First-principles data

At the rev-vdW-DF2//r2SCAN+rVV10 level, 2,2,6,6-tetramethyl-3,5-heptanedione (enol) adsorbed on methylated a-SiO₂ representing SiOCH, with surface densities of 2.8 nm⁻² for Si-CH₃ and 1.4 nm⁻² for OH (in-plane cell area 1.45 nm²) (remark: not checked against measurements; one patch of a glass that a learned potential made; the slab may have a lower form) shows a molecular adsorption energy (negative if bound) of -1.00 eV.

At the optB88-vdW//r2SCAN+rVV10 level, (2,4-dimethylpentadienyl)(ethylcyclopentadienyl)ruthenium adsorbed on amorphous HfO₂ with 6.7×10¹⁴ OH/cm² (in-plane cell area 1.19 nm²) (remark: not checked against measurements; one patch of a glass that a learned potential made) shows a molecular adsorption energy (negative if bound) of -1.50 eV.

At the optB88-vdW//r2SCAN+rVV10 level, HfCl4 adsorbed on a full inhibitor layer of acetic acid (bound by AcOH → C2H3O2* + ½ H2; 6.7 per nm²) on bare (111) face of copper (in-plane cell area 1.48 nm²) (remark: not checked against measurements; the inhibitors move aside, over an unknown barrier) shows a molecular adsorption energy (negative if bound) of -0.94 eV.

According to r2SCAN+rVV10, (benzene)(1,3-cyclohexadiene)ruthenium adsorbed on a full inhibitor layer of acetic acid (bound by AcOH + NH2* → C2H3O2* + NH3; 4.3 per nm²) on amorphous Si₃N₄ with 4.3×10¹⁴ cm⁻² NH₂ and 4.3×10¹⁴ cm⁻² NH (in-plane cell area 1.16 nm²) (remark: not checked against measurements; one patch of a glass that a learned potential made; the slab has a lower form) has a molecular adsorption energy (negative if bound) of -0.81 eV.

At the r2SCAN+rVV10 level, tetrakis(dimethylamido)molybdenum adsorbed on amorphous Al₂O₃ with 7.2×10¹⁴ OH/cm² (in-plane cell area 1.11 nm²) (remark: not checked against measurements; a lower, reacted state exists; a structure isn't fully relaxed; one patch of a glass that a learned potential made; the slab has a lower form) shows a molecular adsorption energy (negative if bound) of -1.50 eV.

At the optB88-vdW//r2SCAN+rVV10 level, (dimethylamino)trimethylsilane adsorbed on ruthenium (0001) with 100% of its fcc hollows filled by adsorbed H (in-plane cell area 1.01 nm²) (remark: not checked against measurements) shows a molecular adsorption energy (negative if bound) of -0.77 eV.

At the r2SCAN+rVV10 level, bis(ethylcyclopentadienyl)ruthenium adsorbed on a full inhibitor layer of hexafluoroacetylacetone (enol) (bound by Hhfac → C5HO2F6* + ½ H2; 2.8 per nm²), less one molecule per cell, on bare TiN(100) slab (in-plane cell area 1.78 nm²) (remark: not checked against measurements; its electronic state is in doubt) shows a molecular adsorption energy (negative if bound) of -0.68 eV.

According to rev-vdW-DF2//r2SCAN+rVV10, H2 adsorbed on amorphous TiO₂ surface model with OH at 4.1 nm⁻² and a bound Mo(CO)₅ species produced from Mo(CO)₆ with loss of CO (in-plane cell area 1.46 nm²) (remark: not checked against measurements; one patch of a glass that a learned potential made) has a molecular adsorption energy (negative if bound) of -0.07 eV.

According to optB88-vdW//r2SCAN+rVV10, MoOF4 adsorbed on bare C54-TiSi2(001) (1.57 nm² cell) (remark: not checked against measurements; a lower, reacted state exists; the slab has a lower form) has a molecular adsorption energy (negative if bound) of -2.67 eV.

According to optB88-vdW//r2SCAN+rVV10, H2O adsorbed on a full inhibitor layer of butanal (bound by butanal → C4H7O* + ½ H2; 4.0 per nm²) on bare W(110) (1.48 nm² cell) (remark: r2SCAN+rVV10 missed its lab check on layers' densities and losses) has a molecular adsorption energy (negative if bound) of -0.64 eV.

At the r2SCAN+rVV10 level, (benzene)(1,3-cyclohexadiene)ruthenium adsorbed on amorphous Ta₂O₅ with 4.7×10¹⁴ OH/cm² (in-plane cell area 1.27 nm²) (remark: not checked against measurements; one patch of a glass that a learned potential made; the slab has a lower form) shows a molecular adsorption energy (negative if bound) of -1.24 eV.

At the RPBE//r2SCAN+rVV10 level, H2O adsorbed on a full inhibitor layer of aniline (bound by aniline → C6H6N* + ½ H2; 2.0 per nm²) on bare (0001) face of cobalt (in-plane cell area 1.47 nm²) (remark: r2SCAN+rVV10 missed its lab check on layers' densities and losses; includes a rearrangement of the surface) shows a molecular adsorption energy (negative if bound) of -0.06 eV.